Simulation summary

Cu2ZnSnS4 in Pmn21, at 8 GPa
functional: r2SCAN+D3(BJ)
calculated energy gap: 0.76 eV

SrCu2SiS4 in I-42m
functional: PBEsol
calculated energy gap: 1.31 eV
observed: SrCu2SiS4 (trigonal): band gap 3.4 eV

CaFeIrGe2 in I-4m2, +1.5% equibiaxial strain in (100), other strain components zero
functional: HISS
calculated energy gap: 0.00 eV

Ca2ZnSb2 in C2/m, +2% equibiaxial strain in (010), other strain components zero
functional: N12
calculated energy gap: 0.00 eV

ZrNi2SiGe in I4mm
functional: PBEsol
calculated energy gap: 0.00 eV

UAsSe in I4/mmm
functional: N12-SX
calculated energy gap: 0.00 eV
observed: UAsSe (PbFCl type, P4/nmm): band gap 0 eV (metallic, no gap)

Ag2LiSbTe4 in I-42m
functional: HSEsol
calculated energy gap: 0.72 eV

half-Heusler TiPtGe
functional: PBEsol+DMFT
calculated energy gap: 0.89 eV